crystal & symmetry & lab value & theory & bulk modulus B [GPa] \\
\hline
Li8NbO6 & P-1, #2 & - & DFT-r2SCAN & 105 \\
Sr4Zn2Ge & Pnma, #62 & - & DFT-r2SCAN & 29 \\
LiFeAl4O8 & F-43m, #216 & - & r2SCAN+U & 191 \\
BeAlSiAs3 & C2, #5 & - & DFT-r2SCAN & 80 \\
MgCrPt2 & P4/mmm, #123 & - & DFT-r2SCAN & 160 \\
ZnTiN2 & Pm, #6 & - & r2SCAN+rVV10 & 166 \\
Zr5N2 & C2/c & - & DFT-r2SCAN & 153 \\
2H-WSe2 & - & bulk modulus = 72 GPa & r2SCAN+rVV10 & 52 \\